DFT results

LaIBrF [R3m] was studied in r2SCAN+rVV10 shifted to the HSE06 gap, where its n(0) equals 1.99, its electronic part of the relative permittivity (εel) equals 3.96, its n at 589 nm equals 2.05, its long-wavelength refractive-index anisotropy equals 0.023, its birefringence Δn at 589 nm equals 0.025 and its Abbe number Vd equals 23.
Within DFT (r2SCAN), K₂Sc₂P₂O [#139] is found to have a formation energy per atom of -1.71 eV atom⁻¹.
Y₆CoRh [#31] was studied in DFT (r2SCAN), where its formation energy per atom equals -0.27 eV atom⁻¹.
Cu₈ZnAl₂ [#2] was studied in DFT (r2SCAN), where its V/N equals 12.1 Å³/atom.
Cu₂C₄N₂H₄SI₂ [#2] was studied in r2SCAN+rVV10, where its elastic stiffness C44 equals 10.3 GPa, its elastic stiffness C55 equals 8.9 GPa, its elastic stiffness C66 equals 7.5 GPa, its elastic stiffness C14 equals -1.2 GPa, its elastic stiffness C15 equals -0.5 GPa and its elastic stiffness C16 equals -3.0 GPa.
CoIrBi6 [C2/m] was studied in r2SCAN+rVV10, where its Co 3d electron count per atom (filled states) equals 8.0, its centre of gravity of the occupied Co 3d states with respect to the Fermi energy equals -1.37 eV, its Ir 5d electron count per atom (filled states) equals 8.2, its centre of gravity of the occupied Ir 5d states with respect to the Fermi energy equals -2.58 eV, its Bi 6s electron count per atom (filled states) equals 1.8 and its centre of gravity of the occupied Bi 6s states with respect to the Fermi energy equals -10.81 eV.
WPt₂ [#139] was studied in DFT (r2SCAN), where its Fermi-level DOS projected onto W 5d orbitals (per eV per W atom) equals 0.77 and its Fermi-level DOS projected onto Pt 5d orbitals (per eV per Pt atom) equals 0.44.
EuSc₃S₆ [#11] was studied in DFT (r2SCAN), where its V/N equals 20.8 Å³/atom.